Computed values

Crystal & Space group & System & Functional & Atomic volume [A^3/atom] \\
\hline
La6Al2O & Fm-3m, No. 225 & -0.75% uniaxial strain along [110] & MACE-MPA-0 (machine-learned potential) & 28.2 \\